DFT results

Formula & Symmetry & System & Method & Remark & Result & experimental value \\
\hline
β-Sn & I41/amd & - & DFT (PBEsol) & - & density of states within about 0.2 eV of the Fermi level 0.502 states/eV per atom; mean Fermi velocity 12.39 10⁵ m/s & - \\
strontium hafnium copper antimonide SrHfCu$_2$Sb$_4$ & P4mm & under an applied pressure of 6 GPa & DFT (PBE) & - & density of states within about 0.2 eV of the Fermi level 0.350 states/eV per atom & - \\
NbTi2MoN4 & P4/mmm & at 2 GPa & DFT (PBEsol) & - & density of states within about 0.2 eV of the Fermi level 0.528 states/eV per atom & - \\
CdHgSTe & P4/mmm & at 3 GPa & DFT (PBEsol) & - & density of states within about 0.2 eV of the Fermi level 0.298 states/eV per atom; mean Fermi velocity 7.501 10⁵ m/s & - \\
Ge$_3$Si$_2$C & P3m1 & +1% biaxial strain parallel to (11$\bar{2}$0) & GFN1-xTB (tight binding) & - & density of states within about 0.2 eV of the Fermi level 0.134 states/eV per atom; energy relative to the unstrained cell 0.899 meV/atom; mean in-plane stress, positive in tension 0.717 GPa & - \\
MoReS4 & P-6m2 & - & r2SCAN+rVV10 & - & density of states within about 0.2 eV of the Fermi level 0.557 states/eV per atom & - \\
silver indium silicide Ag$_2$In$_2$Si & Cm & under an applied pressure of 4 GPa & DFT-LDA & - & density of states within about 0.2 eV of the Fermi level 0.344 states/eV per atom & - \\
Ti3Co3GeSi2 & P-6 & - & AM05 & - & density of states within about 0.2 eV of the Fermi level 0.783 states/eV per atom & - \\
CsCl-type SiRu & Pm$\bar{3}$m & -1.6% biaxial strain parallel to (001) & DFT (r2SCAN) & - & density of states within about 0.2 eV of the Fermi level 0.103 states/eV per atom & - \\
ruthenium nickel germanide RuNiGe$_2$ & P2$_1$ & -3% biaxial strain parallel to (010) & DFT (PBE) & doubtful & density of states within about 0.2 eV of the Fermi level 0.172 states/eV per atom & - \\
tantalum niobium phosphide TaNb$_3$P$_4$ & Imm2 & - & DFT (r2SCAN) & - & density of states within about 0.2 eV of the Fermi level 0.185 states/eV per atom & - \\
ZrVMoSi6 & #3 & (001) biaxial strain, ε = -0.8% & RPBE & - & density of states within about 0.2 eV of the Fermi level 0.358 states/eV per atom & - \\
Pb$_3$SiC$_2$ & P3m1 & under an applied pressure of 0.5 GPa & DFT-LDA & - & density of states within about 0.2 eV of the Fermi level 0.282 states/eV per atom & - \\
tungsten sulfide WS$_3$ & Pm$\bar{3}$m & - & LDA (VWN) & - & density of states within about 0.2 eV of the Fermi level 0.637 states/eV per atom; mean Fermi velocity 5.414 10⁵ m/s & - \\
copper tin oxide CuSnO$_2$ & - & ultrathin sheet, uniaxially strained by +2% along a shortest lattice vector & DFT (r2SCAN) & doubtful & density of states within about 0.2 eV of the Fermi level 0.212 states/eV per atom & - \\
Bi$_2$SbTe$_3$ & P$\bar{3}$m1 & - & DFT (r2SCAN) & - & density of states within about 0.2 eV of the Fermi level 0.607 states/eV per atom & - \\
tetragonal EuTiO$_3$ & - & - & DFT (r2SCAN) & doubtful & density of states within about 0.2 eV of the Fermi level 0.551 states/eV per atom; spin polarisation near the Fermi level 73.97 % & - \\
tantalum niobium nitride Ta$_2$Nb$_3$N$_5$ & C2/m & under an applied pressure of 4 GPa & r2SCAN+rVV10 & - & density of states within about 0.2 eV of the Fermi level 0.374 states/eV per atom & - \\
purple plague (AuAl$_2$) & Fm$\bar{3}$m & +1% axial strain in the [111] direction & DFT (PBEsol) & - & density of states within about 0.2 eV of the Fermi level 0.305 states/eV per atom; mean Fermi velocity 10.84 10⁵ m/s; energy relative to the unstrained cell 0.843 meV/atom; uniaxial stress, positive in tension 1.428 GPa & - \\
thorium bismuth nitride Th$_2$BiN$_2$ & I4/mmm & under an applied pressure of 4 GPa & DFT (r2SCAN) & - & density of states within about 0.2 eV of the Fermi level 0.171 states/eV per atom & - \\
Zr$_4$Mo$_2$BN & P$\bar{3}$m1 & - & DFT (PBE) & - & density of states within about 0.2 eV of the Fermi level 0.879 states/eV per atom & - \\
Sc & R$\bar{3}$m & +2% biaxial strain parallel to (0001) & DFT-LDA & - & density of states within about 0.2 eV of the Fermi level 1.743 states/eV per atom; mean Fermi velocity 2.241 10⁵ m/s; energy relative to the unstrained cell 6.750 meV/atom; mean in-plane stress, positive in tension 2.304 GPa & - \\
Ge & Ia-3 & -3% biaxial strain in the (111) plane & WC & - & density of states within about 0.2 eV of the Fermi level 0.215 states/eV per atom & - \\
In$_4$Sb$_3$As & P3m1 & - & DFT (PBEsol) & - & density of states within about 0.2 eV of the Fermi level 0.040 states/eV per atom & - \\
aluminum boride AlB$_2$ & P6/mmm & - & DFT (PBE) & - & density of states within about 0.2 eV of the Fermi level 0.125 states/eV per atom & - \\
VSbS$_3$ & P3m1 & - & DFT-LDA & - & density of states within about 0.2 eV of the Fermi level 0.352 states/eV per atom; spin polarisation near the Fermi level 89.11 %; largest spin moment on one atom 1.726 μB & - \\
Ta2V3C5 & P-6m2 & - & vdW-DF-cx & - & density of states within about 0.2 eV of the Fermi level 0.958 states/eV per atom & - \\
AlCu & P4/mmm & -1.5% uniaxial strain along [110] & DFT (PBEsol) & - & density of states within about 0.2 eV of the Fermi level 0.336 states/eV per atom; mean Fermi velocity 9.288 10⁵ m/s; energy relative to the unstrained cell 1.477 meV/atom; uniaxial stress, positive in tension -1.717 GPa & - \\
In & Im-3m & - & DFT (PBEsol) & - & density of states within about 0.2 eV of the Fermi level 0.470 states/eV per atom; mean Fermi velocity 14.89 10⁵ m/s; elastic constant C11 41.73 GPa; elastic constant C12 44.98 GPa; elastic constant C44 10.71 GPa & - \\
CoRh intermetallic & P$\bar{6}$m2 & - & DFT (PBEsol) & - & density of states within about 0.2 eV of the Fermi level 1.227 states/eV per atom; mean Fermi velocity 3.352 10⁵ m/s; spin polarisation near the Fermi level -2.92 %; largest spin moment on one atom 1.841 μB & - \\
W & Im-3m & - & DFT (PBE) & - & density of states within about 0.2 eV of the Fermi level 0.449 states/eV per atom; mean Fermi velocity 7.851 10⁵ m/s; shear modulus (Hill average) 148.7 GPa; Young's modulus (Hill average) 383.6 GPa; elastic constant C11 514.4 GPa; elastic constant C12 199.8 GPa & shear modulus 150 GPa (approximate), Young's modulus 415 GPa (bcc), C11 512.6 GPa (single crystal, 293 K, ultrasonic), C12 205.8 GPa (single crystal, 293 K, ultrasonic) \\
vanadium tin sulfide VSnS$_4$ & P2/m & uniaxial ε_[001] = +1.6%, ε$_⊥$ = 0 & DFT (r2SCAN) & - & density of states within about 0.2 eV of the Fermi level 0.472 states/eV per atom; spin polarisation near the Fermi level 71.27 %; largest spin moment on one atom 1.199 μB & - \\